Compound, Case, Functional, Remark, Initial-state ΔBE(O 1s) vs. the O mean in the defect-free film [eV], "O 1s binding energy shift without final-state effects, relative to the same atom in the absence of the defect [eV]"
amorphous InGaZnO4, "O atom (bonded to 2 In and 2 Ga; to 2 In and 1 Ga without the defect; 2.93 Å from the defect) at an O vacancy holding one H (charge -1; as H on metal; the missing O was bonded to 1 In, 1 Ga and 1 Zn; nearest metals In at 1.5 Å, Ga at 1.6 Å, Ga at 2.6 Å, Ga at 3.5 Å and Ga at 3.6 Å)", r²SCAN, "not checked against measurements; a learned potential made the glass; the structure isn't a minimum in HSE06; metals trap two of the electrons, and in HSE06 such forms are almost never as stable as charge +1; without the cell's charged background, about 0.2 eV higher per unit of positive charge; with the core hole its sign may differ", -0.62, 0.03
amorphous In-Ga-Zn oxide (In:Ga:Zn = 10:1:1), "O atom (bonded to 2 In and 1 Ga; 2.73 Å from the defect) at interstitial H (charge -1; as H on metal; nearest metals In at 2.0 Å, In at 2.0 Å, In at 2.5 Å, In at 3.0 Å and Zn at 3.1 Å)", r²SCAN, "not checked against measurements; a learned potential made the glass; usually not the lowest form at this charge; without the cell's charged background, about 0.2 eV higher per unit of positive charge; with the core hole its sign may differ", -0.06, -0.11